Calculated properties

At the LAK on r2SCAN geometries level, boron-doped SiGe (F-43m) with a dopant concentration of 8.7×10²⁰ atoms/cm³ (3.7% of the silicon replaced) (ordered alloy, neutral dopants in a periodic supercell, undoped r2SCAN lattice parameters, without SOC) (remark: the same calculation in HSE06 missed its lab check) shows a calculated band gap change of the undoped host at the same hole concentration in a jellium background of 0.018 eV, an optical effective mass for the same hole doping modelled by a uniform neutralising background instead of dopants of 0.343 m₀ and a bare plasma frequency ωp of the pristine host at equal hole density in a uniform neutralising background of 1.87 eV.
At the LAK on r2SCAN geometries level, indium-doped SiGe (F-43m) with a dopant concentration of 3.7×10²⁰ atoms/cm³ (1.56% of the silicon replaced) (ordered alloy, neutral dopants in a periodic supercell, undoped r2SCAN lattice parameters, without SOC) (remark: the same calculation in HSE06 missed its lab check) shows a calculated band gap change of the undoped host at the same hole concentration in a jellium background of 0.007 eV, an optical effective mass for the same hole doping modelled by a uniform neutralising background instead of dopants of 0.314 m₀ and a bare plasma frequency ωp of the pristine host at equal hole density in a uniform neutralising background of 1.27 eV.
According to HSE06 on r2SCAN geometries, cadmium-doped GaAs (F-43m) with a dopant concentration of 6.9×10²⁰ atoms/cm³ (3.12% of the gallium replaced) (neutral dopants in a periodic supercell, undoped r2SCAN lattice parameters, without SOC) (remark: this method missed its lab check) has a calculated band gap change of the undoped host at the same hole concentration in a jellium background of -0.017 eV, an increase in the absorption threshold energy on adding the same number of holes to the undoped host in jellium of 0.424 eV, an optical effective mass for the same hole doping modelled by a uniform neutralising background instead of dopants of 0.401 m₀ and a bare plasma frequency ωp of the pristine host at equal hole density in a uniform neutralising background of 1.54 eV.
At the DFT-r2SCAN level, GaAs:Si (F-43m, [Si] = 1.4×10²¹ cm⁻³, 6.25% of the As sublattice) (neutral dopants in a periodic supercell, undoped r2SCAN lattice parameters, without SOC) (remark: the same calculation in HSE06 missed its lab check) shows a calculated band gap change of the undoped host at the same hole concentration in a jellium background of 0.012 eV, an increase in the absorption threshold energy on adding the same number of holes to the undoped host in jellium of 0.650 eV, an optical effective mass for the same hole doping modelled by a uniform neutralising background instead of dopants of 0.439 m₀ and a bare plasma frequency ωp of the pristine host at equal hole density in a uniform neutralising background of 2.08 eV.
According to HSE06 on r2SCAN geometries, 4H-SiC (P63mc) with Al on 2.78% of the Si sites (1.3×10²¹ cm⁻³) (periodic array of neutral dopants, site beside 4 C (hexagonal), at the undoped r2SCAN lattice, site symmetry 3m, no spin-orbit coupling) (remark: this method missed its lab check; another form is close in energy, and other methods may prefer it) has a calculated band gap change of the undoped host at the same hole concentration in a jellium background of -0.039 eV, an optical effective mass for the same hole doping modelled by a uniform neutralising background instead of dopants of 0.962 m₀ and a bare plasma frequency ωp of the pristine host at equal hole density in a uniform neutralising background of 1.39 eV.
According to TASK on r2SCAN geometries, 3C-SiC:Te (F-43m, 0.926% of Si sites, [Te] = 4.5×10²⁰ cm⁻³) (neutral dopants in a periodic supercell, undoped r2SCAN lattice parameters, without SOC) (remark: the same calculation in HSE06 missed its lab check) has a calculated shift in band-gap energy when the undoped host is given as many electrons, balanced by a uniform positive background charge of -0.027 eV, a m*e,opt of the undoped host at matched carrier density with jellium compensation of 0.326 m₀ and an unscreened Drude plasma energy with the dopants replaced by jellium at the same free-electron density of 1.95 eV.
At the HSE06 on r2SCAN geometries level, 3C-SiC (F-43m) with Te on 3.12% of the C sites (1.5×10²¹ cm⁻³) (periodic array of neutral dopants, at the undoped r2SCAN lattice, no spin-orbit coupling) (remark: this method missed its lab check) shows a calculated shift in band-gap energy when the undoped host is given as many electrons, balanced by a uniform positive background charge of -0.103 eV, a m*e,opt of the undoped host at matched carrier density with jellium compensation of 0.393 m₀ and an unscreened Drude plasma energy with the dopants replaced by jellium at the same free-electron density of 3.25 eV.
At the DFT-r2SCAN level, InAs (F-43m) with C on 3.7% of the As sites (6.6×10²⁰ cm⁻³) (periodic array of neutral dopants, at the undoped r2SCAN+rVV10 lattice, no spin-orbit coupling) (remark: the same calculation in HSE06 missed its lab check) shows a calculated band gap change of the undoped host at the same hole concentration in a jellium background of 0.012 eV, an increase in the absorption threshold energy on adding the same number of holes to the undoped host in jellium of 0.442 eV, an optical effective mass for the same hole doping modelled by a uniform neutralising background instead of dopants of 0.482 m₀ and a bare plasma frequency ωp of the pristine host at equal hole density in a uniform neutralising background of 1.37 eV.
According to LAK on r2SCAN geometries, Si-doped InGaZnO₄ (R3m, 6.25% of Zn sites, 7.7×10²⁰ cm⁻³) (ordered uncharged dopants of point symmetry m, crystal with separate gallium and zinc layers, r2SCAN-optimized lattice of the undoped material, spin-orbit effects ignored) (remark: the same calculation in HSE06 missed its lab check) has a calculated shift in band-gap energy when the undoped host is given as many electrons, balanced by a uniform positive background charge of 0.020 eV, an absorption-edge blueshift for the pristine host with as many added electrons and a uniform compensating background of 1.433 eV, a m*e,opt of the undoped host at matched carrier density with jellium compensation of 0.496 m₀ and an unscreened Drude plasma energy with the dopants replaced by jellium at the same free-electron density of 2.06 eV.
At the DFT-r2SCAN level, 3C-SiC (F-43m) with Ga on 0.926% of the Si sites (4.5×10²⁰ cm⁻³) (periodic array of neutral dopants, at the undoped r2SCAN lattice, no spin-orbit coupling) (remark: the same calculation in HSE06 missed its lab check) shows a calculated band gap change of the undoped host at the same hole concentration in a jellium background of 0.011 eV, an optical effective mass for the same hole doping modelled by a uniform neutralising background instead of dopants of 0.683 m₀ and a bare plasma frequency ωp of the pristine host at equal hole density in a uniform neutralising background of 0.951 eV.
According to LAK on r2SCAN geometries, InAs (F-43m) with Ge on 1.56% of the In sites (2.8×10²⁰ cm⁻³) (periodic array of neutral dopants, at the undoped r2SCAN+rVV10 lattice, no spin-orbit coupling) (remark: the same calculation in HSE06 missed its lab check) has a calculated shift in band-gap energy when the undoped host is given as many electrons, balanced by a uniform positive background charge of -0.004 eV.
According to r2SCAN on r2SCAN+rVV10 geometries, hexagonal 2H-WSe₂ (P63/mmc) with W sites 2% occupied by V (3.2×10²⁰ dopants/cm³) (layered bulk, periodic dopants (q = 0), undoped r2SCAN+rVV10 cell, w/o SOC) (remark: the same calculation in HSE06 missed its lab check) has a calculated band gap change of the undoped host at the same hole concentration in a jellium background of 0.005 eV.
According to HSE06 on r2SCAN geometries, ZnO (P63mc) with Si on 2.78% of the Zn sites (1.2×10²¹ cm⁻³) (periodic array of neutral dopants, at the undoped r2SCAN lattice, no spin-orbit coupling) (remark: this method missed its lab check) has a calculated shift in band-gap energy when the undoped host is given as many electrons, balanced by a uniform positive background charge of -0.243 eV, an absorption-edge blueshift for the pristine host with as many added electrons and a uniform compensating background of 1.733 eV, a m*e,opt of the undoped host at matched carrier density with jellium compensation of 0.514 m₀ and an unscreened Drude plasma energy with the dopants replaced by jellium at the same free-electron density of 2.51 eV.
According to DFT-r2SCAN, As-doped Si₃Ge (P-4m2, 6.25% of Ge sites substituted, 7.5×10²⁰ cm⁻³) (ordered alloy, neutral dopants in a periodic supercell, undoped r2SCAN lattice parameters, without SOC) (remark: the same calculation in HSE06 missed its lab check) has a calculated shift in band-gap energy when the undoped host is given as many electrons, balanced by a uniform positive background charge of -0.001 eV.
At the LAK on r2SCAN geometries level, the P6₃mc phase of GaN with 2.08% of its gallium atoms replaced by beryllium (9.2×10²⁰ cm⁻³) (neutral dopants in a periodic supercell, undoped r2SCAN lattice parameters, without SOC) (remark: the same calculation in HSE06 missed its lab check) shows a calculated band gap change of the undoped host at the same hole concentration in a jellium background of 0.020 eV, an increase in the absorption threshold energy on adding the same number of holes to the undoped host in jellium of 0.247 eV, an optical effective mass for the same hole doping modelled by a uniform neutralising background instead of dopants of 1.47 m₀ and a bare plasma frequency ωp of the pristine host at equal hole density in a uniform neutralising background of 0.925 eV.
At the LAK on r2SCAN geometries level, InGaZnO4 (R3m) with Si on 11.1% of the Ga sites (1.4×10²¹ cm⁻³) (crystal with Ga and Zn in separate layers, periodic array of neutral dopants, at the undoped r2SCAN lattice, no spin-orbit coupling) (remark: the same calculation in HSE06 missed its lab check) shows a calculated shift in band-gap energy when the undoped host is given as many electrons, balanced by a uniform positive background charge of 0.017 eV, an absorption-edge blueshift for the pristine host with as many added electrons and a uniform compensating background of 1.343 eV, a m*e,opt of the undoped host at matched carrier density with jellium compensation of 0.465 m₀ and an unscreened Drude plasma energy with the dopants replaced by jellium at the same free-electron density of 2.01 eV.